Calculated properties

the reaction CO* → C* + O* on Mo(110) precovered with 8.9 Cl per nm², 1.12 nm² cell by harmonic transition-state theory on rev-vdW-DF2 (remark: this method missed its lab check on clean surfaces' barriers; the barrier may be too high, as the path starts above the reactants' lowest state; any barrier to entering the layer is left out) -> log10 of the reactive sticking probability at 300 °C, assuming no blocking by the layer -6.4
reaction of 1,3-cyclohexadiene (chd*) to cyclo[CH2CHCHCHCHCH]* + H* on Cl-covered Ru(0001) with 5.9 Cl per nm², 1.02 nm² cell, chd: 1,3-cyclohexadiene by harmonic transition-state theory on r²SCAN+rVV10//rev-vdW-DF2 (remark: the same calculation in rev-vdW-DF2 missed its lab check on clean surfaces' barriers; any barrier to entering the layer is left out) -> log10 of the reactive sticking probability at 300 °C, assuming no blocking by the layer 0.0